Simulation summary

CdAs (Pbca) by hybrid DFT (HSE06) → calculated direct band gap 0.89 eV
Ba2LaMoO6 (C2/m) by r2SCAN+U → magnetic moment 0.00 Bohr magnetons per atom
Ca3Co2O7 (Cmc21) by harmonic phonons (r2SCAN, with PBEsol+U's Born charges) → lowest zone-centre optical mode frequency calculated with r2SCAN (negative if imaginary) 123 cm⁻¹, highest zone-centre mode frequency from r²SCAN, neglecting LO–TO splitting 694 cm⁻¹, softest cell-doubling zone-boundary phonon in r2SCAN (imaginary frequencies given as negative) 64 cm⁻¹, frequency of the leading phonon instability in r²SCAN (negative, 0 if no mode is unstable) 0 cm⁻¹, maximum phonon frequency (r2SCAN) 694 cm⁻¹, average phonon frequency (r2SCAN) 342 cm⁻¹
NbWO5 (C2/c) by r2SCAN+U → calculated band gap 1.31 eV
HfSn (P213), no spin by r2SCAN+rVV10 → calculated band gap 0.00 eV
PrNi12B6 (Cmc21) by DFT (r2SCAN) → volume per atom 10.1 Å³/atom
α-NiS, start: r²SCAN by spin-polarised G0W0 from r2SCAN (with r2SCAN+U's spin-orbit coupling added) → r2SCAN+G0W0 band gap with SOC 1.19 eV, CBM exchange splitting Δex (G₀W₀/r²SCAN + SOC) 0.00 eV, spin-orbit-corrected offset of the lowest empty d level above EC in single-shot GW starting from r2SCAN 0.00 eV
CaGe2(10-11) surface (P-3m1) by DFT (r2SCAN) → electron work function 3.77 eV
Sr2HfTa3O7(001) surface (I4mm) by DFT (r2SCAN) → specific surface energy 0.91 J m⁻²
ZrTeS (P21/m) by r2SCAN+rVV10 → ΔEf -1.41 eV/atom
BaPbHf2(BO3)4 (R-3c) by Boltzmann equation in r2SCAN → Wigner coherence term as a fraction of the total lattice thermal conductivity at 300 K (r2SCAN, Boltzmann transport) 26.16 %, anisotropy factor κ_lat(max)/κ_lat(min) at T = 300 K from the BTE with the r2SCAN meta-GGA 1.51, worst-direction phonon thermal conductivity kph at 300 K (Boltzmann transport, r2SCAN) 1.26 W/mK, mean phonon Γ/ω (r2SCAN, 300 K) 3.3 %, directionally averaged lattice thermal conductivity κL at 300 K from the r2SCAN phonon BTE 1.69 W/mK
Mg2Mo3O8 (P63mc) by r2SCAN+U → ΔEf -2.29 eV/atom